DFT results

MACE-MPA-0 (machine-learned potential) predicts that GeHf2O6 (C2) has a B0 of 58 GPa.
PET-MAD-S 1.6 (machine-learned potential) predicts that Ge2HfTi (Amm2) has a B0 of 119 GPa.
rVV10 gives thorium triselenide (P21/m) a B0 of 33 GPa.
PET-OMAD-S (machine-learned potential) predicts that K4Na4SiGe3As8 (C2) has a B0 of 23 GPa.
PET-OMAD-S (machine-learned potential) predicts that CdPbSe2 (P4/mmm) has a B0 of 56 GPa.
DFT-PBE gives YScN2 (P4/mmm) a B0 of 174 GPa.
GFN1-xTB (tight binding) gives zinc-blende SiGe (F-43m) a B0 of 76 GPa.
EAM (force field) predicts that CoFeNi2 (Pmmm) has a B0 of 162 GPa.
MACE-MPA-0 (machine-learned potential) gives Bi3K2S6Tl (C2/m) a B0 of 37 GPa.
PET-OMAD-S (machine-learned potential) gives CN2Nb3 (P6322) a B0 of 299 GPa.
PET-OMAD-S (machine-learned potential) predicts that Hf2N2S (P63/mmc) has a B0 of 175 GPa.
SevenNet-0 (machine-learned potential) gives Hf3Zr2N5 (C2/m) a B0 of 273 GPa.
DFT-PBEsol gives Cd4TeSe2S (P-42m) a B0 of 52 GPa.
PET-MAD-S 1.6 (machine-learned potential) predicts that AgAl3TaTi (Amm2) has a B0 of 118 GPa.
SevenNet-l3i5 (machine-learned potential) gives CeO8Zr3 (Pm-3m) a B0 of 213 GPa.
SevenNet-l3i5 (machine-learned potential) predicts that In2Al3P2As3 (R3m) has a B0 of 62 GPa.
PET-OMAD-S+D3(BJ) (machine-learned potential) predicts that S6Se4W5 (Cm) has a B0 of 75 GPa.
PET-OMAD-S (machine-learned potential) gives Ag2AlGaTe4 (I-4) a B0 of 47 GPa.
SevenNet-0 (machine-learned potential) predicts that Ca6GeO2Sn (Fm-3m) has a B0 of 55 GPa.
DFT-PBEsol predicts that K2TlLi3I3Br3 (Cm) has a B0 of 19 GPa.
DFT-PBEsol gives CGa2S (R3m) a B0 of 97 GPa.
PBE+D3(BJ) gives Se5Te3W4 (P3m1) a B0 of 55 GPa.
DFT-PBEsol predicts that AlAs5In5P (Pmm2) has a B0 of 59 GPa.
MACE-MPA-0 (machine-learned potential) predicts that AlCd2GaIn2O8 (R3m) has a B0 of 140 GPa.